Calculated properties

formula & symmetry & system & method & remark & result \\
\hline
Pb2WMoO8 & I-4 & +3% biaxial strain in the (100) plane, other dimensions held & PET-OMat-S (machine-learned potential) & - & strain energy E$_{s}$ 10.75 meV per atom; mean in-plane stress (negative in compression) 3.043 GPa \\
HfSiO4 & P-6m2 & +2% biaxial strain in the (10-10) plane & DFT (r2SCAN) & - & strain energy E$_{s}$ 6.840 meV per atom; mean in-plane stress (negative in compression) 2.438 GPa \\
PbLa$_{2}$S$_{4}$ & I-42d, No. 122 & under biaxial strain of -1.6% in the (110) plane & PET-OMAD-S (machine-learned potential) & - & strain energy E$_{s}$ 3.497 meV per atom; mean in-plane stress (negative in compression) -1.551 GPa \\
Sb8Te3Se9 & Pm & +0.5% uniaxial strain along [010] & PBE+D3(BJ) & - & strain energy E$_{s}$ 0.123 meV per atom; σ (uniaxial, tension positive) 0.295 GPa \\
Nb$_{3}$HfSi$_{4}$ & Pm, No. 6 & -1.2% [100] uniaxial strain & PET-OMat-S (machine-learned potential) & - & strain energy E$_{s}$ 1.994 meV per atom; σ (uniaxial, tension positive) -3.426 GPa \\
ordered Sn$_{0.75}$Si$_{0.25}$O$_{2}$ & R-3, No. 148 & under biaxial strain of -0.5% in the (0001) plane & MACE-MPA-0 (machine-learned potential) & - & strain energy E$_{s}$ 0.866 meV per atom; mean in-plane stress (negative in compression) -2.712 GPa \\
PbIn$_{2}$P$_{2}$ & Cmcm, No. 63 & -0.8% [100] uniaxial strain & PET-OMat-S (machine-learned potential) & - & strain energy E$_{s}$ 0.456 meV per atom; σ (uniaxial, tension positive) -0.696 GPa \\
rhombohedral perovskite potassium niobate & - & under biaxial strain of +0.8% in the (0001) plane & DFT-LDA & - & strain energy E$_{s}$ 1.702 meV per atom; mean in-plane stress (negative in compression) 2.662 GPa \\
ordered Sn$_{0.125}$Si$_{0.875}$C & P3m1, No. 156 & +1.5% [11-20] uniaxial strain & DFT (PBE) & - & strain energy E$_{s}$ 3.060 meV per atom; σ (uniaxial, tension positive) 5.849 GPa \\
NbZrN$_{2}$ & P4/mmm, No. 123 & +2% [001] uniaxial strain & PET-OMat-S (machine-learned potential) & - & strain energy E$_{s}$ 6.561 meV per atom; σ (uniaxial, tension positive) 8.681 GPa \\
SnZrGeSi$_{3}$N$_{8}$ & R3m, No. 160 & +1.2% [0001] uniaxial strain & PET-OMAD-S (machine-learned potential) & - & strain energy E$_{s}$ 1.777 meV per atom; σ (uniaxial, tension positive) 4.426 GPa \\
Mg2AsCl & R3m & +1.5% uniaxial strain along [0001] & PET-OMAD-S+D3(BJ) (machine-learned potential) & doubtful: it relaxed to a cell whose proportions differ from the given one's by over 8% & strain energy E$_{s}$ 0.445 meV per atom; σ (uniaxial, tension positive) 0.345 GPa \\
SnSi$_{3}$CGe$_{3}$ & Cm, No. 8 & under uniaxial strain of +1.5% in the [010] direction, other dimensions fixed & GFN1-xTB (tight binding) & - & strain energy E$_{s}$ 1.785 meV per atom; σ (uniaxial, tension positive) 1.990 GPa \\
w-boron nitride & - & +1% [0001] uniaxial strain & PBE+D3(BJ) & - & strain energy E$_{s}$ 1.843 meV per atom; σ (uniaxial, tension positive) 10.01 GPa \\
H4NF & P63mc & -1% biaxial strain in the (0001) plane & PET-OMat-S (machine-learned potential) & - & strain energy E$_{s}$ 0.200 meV per atom; mean in-plane stress (negative in compression) -0.288 GPa \\
SnGe2Si3N8 & C2 & -2% biaxial strain in the (001) plane & DFT (PBEsol) & - & strain energy E$_{s}$ 12.17 meV per atom; mean in-plane stress (negative in compression) -8.834 GPa \\